Crystal  Symmetry  Method  CBM effective mass [mₑ]
orthorhombic HfSn2GeO8  #35  PBEsol  0.27